ordered Ca<sub>0.5</sub>Ba<sub>0.5</sub>Hf<sub>0.5</sub>Zr<sub>0.5</sub>O<sub>3</sub> [No. 6] / DFT (r2SCAN) (remark: doubtful: the cell and its end members may not have kept one structure) / mixing enthalpy with respect to Amm2 CaBaHf<sub>2</sub>O<sub>6</sub> and Amm2 CaBaZr<sub>2</sub>O<sub>6</sub>: 0.872 meV atom⁻¹